Simulation summary

r2SCAN+U gives rhombohedral MnGe(BO3)2 (space group R-3) (at 600 K) a frequency below which heat is carried (50%) of 102 cm-1 and a frequency below which heat is carried (90%) of 283 cm-1.
r²SCAN predicts that hexagonal Sr3(BO3)As (space group P6_3/mmc) (at 300 K) has a frequency below which heat is carried (50%) of 58 cm-1 and a frequency below which heat is carried (90%) of 162 cm-1.
r2SCAN+rVV10 predicts that K3SbSeS3 (space group R3c) (at 300 K) has a frequency below which heat is carried (50%) of 40 cm-1 and a frequency below which heat is carried (90%) of 143 cm-1.
r²SCAN predicts that LuSF (space group R-3m) (at 300 K) has a frequency below which heat is carried (50%) of 53 cm-1 and a frequency below which heat is carried (90%) of 117 cm-1.
r²SCAN predicts that rhombohedral Ba3Sc4O9 (space group R-3) (at 300 K) has a frequency below which heat is carried (50%) of 82 cm-1 and a frequency below which heat is carried (90%) of 326 cm-1.
r²SCAN gives cubic Pt2Sc2O7 (space group Fd-3m) (at 300 K) a frequency below which heat is carried (50%) of 55 cm-1 and a frequency below which heat is carried (90%) of 127 cm-1.
r2SCAN+U gives triclinic NiU3O10 (space group P-1) (at 600 K) a frequency below which heat is carried (50%) of 53 cm-1 and a frequency below which heat is carried (90%) of 329 cm-1.
r²SCAN predicts that SrGa4O7 (space group Pmn21) (at 300 K) has a frequency below which heat is carried (50%) of 73 cm-1 and a frequency below which heat is carried (90%) of 364 cm-1.
r²SCAN predicts that orthorhombic CaCuO2 (space group Cmcm) (at 300 K) has a frequency below which heat is carried (50%) of 87 cm-1 and a frequency below which heat is carried (90%) of 256 cm-1.
r2SCAN+rVV10 predicts that SrLa2Se4 (space group Fd-3m) (at 300 K) has a frequency below which heat is carried (50%) of 29 cm-1 and a frequency below which heat is carried (90%) of 104 cm-1.
r2SCAN+rVV10 gives orthorhombic indium oxybromide (space group Pmmn) (at 300 K) a frequency below which heat is carried (50%) of 54 cm-1 and a frequency below which heat is carried (90%) of 238 cm-1.
r²SCAN predicts that tetragonal Zr2Pt2GaSb (space group I-42d) (at 300 K) has a frequency below which heat is carried (50%) of 56 cm-1 and a frequency below which heat is carried (90%) of 116 cm-1.
r2SCAN+U gives rhombohedral nickel orthotellurate (space group R3) (at 600 K) a frequency below which heat is carried (50%) of 80 cm-1 and a frequency below which heat is carried (90%) of 156 cm-1.
r2SCAN+U predicts that huebnerite manganese tungstate (at 300 K) has a frequency below which heat is carried (50%) of 66 cm-1 and a frequency below which heat is carried (90%) of 280 cm-1.
r²SCAN predicts that hexagonal LuGaO3 (space group P6_3cm) (at 600 K) has a frequency below which heat is carried (50%) of 55 cm-1 and a frequency below which heat is carried (90%) of 136 cm-1.
r2SCAN+U gives monoclinic BaCo2Sn2O7 (space group C2/m) (at 300 K) a frequency below which heat is carried (50%) of 64 cm-1 and a frequency below which heat is carried (90%) of 262 cm-1.
r2SCAN+rVV10 gives rhombohedral PbBi6Te10 (space group R-3m) (at 300 K) a frequency below which heat is carried (50%) of 30 cm-1 and a frequency below which heat is carried (90%) of 84 cm-1.
r2SCAN+U predicts that rhombohedral Ga2CrVO6 (space group R3) (at 600 K) has a frequency below which heat is carried (50%) of 87 cm-1 and a frequency below which heat is carried (90%) of 273 cm-1.
r2SCAN+rVV10 predicts that tetragonal In2SnTe (space group I-42d) (at 300 K) has a frequency below which heat is carried (50%) of 23 cm-1 and a frequency below which heat is carried (90%) of 65 cm-1.
r²SCAN gives RuTe2 (space group Pa-3) (at 600 K) a frequency below which heat is carried (50%) of 78 cm-1 and a frequency below which heat is carried (90%) of 157 cm-1.
r2SCAN+rVV10 predicts that triclinic chromium thiophosphate (space group P-1) (at 300 K) has a frequency below which heat is carried (50%) of 53 cm-1 and a frequency below which heat is carried (90%) of 197 cm-1.
r2SCAN+U gives orthorhombic Na2CaVO(PO4)2 (space group Pnma) (at 600 K) a frequency below which heat is carried (50%) of 71 cm-1 and a frequency below which heat is carried (90%) of 236 cm-1.
r²SCAN gives monoclinic Ba2Ag(PO4)2 (space group C2/m) (at 600 K) a frequency below which heat is carried (50%) of 44 cm-1 and a frequency below which heat is carried (90%) of 134 cm-1.
r²SCAN gives HfF4 (space group P42/m) (at 600 K) a frequency below which heat is carried (50%) of 67 cm-1 and a frequency below which heat is carried (90%) of 128 cm-1.